Calculated properties

## CsCaSb [P4/nmm, No. 129]
r2SCAN+rVV10 results
inverse polar-phonon emission rate of hot electrons: 11.5 fs
hot-electron cooling rate −dE/dt from polar LO-phonon emission: 0.734 eV/ps
hot-electron effective mass: 0.488 m0
Pekar factor 1/ε∞ − 1/ε_0 for hot-carrier cooling: 0.0777